crystal & case & method & minimum adsorbate–surface C–Ir distance [Å] & minimum adsorbate–surface O–Ir distance [Å] & longest C-C bond length in the adsorbate [Å] & longest iridium-oxygen bond length in the adsorbate [Å] & longest carbon-oxygen bond length in the adsorbate [Å] \\
\hline
Ir(acac)3 on Ir(211) & acac: acetylacetonate & rev-vdW-DF2 & 2.15 & 2.08 & 1.50 & 2.04 & 1.41 \\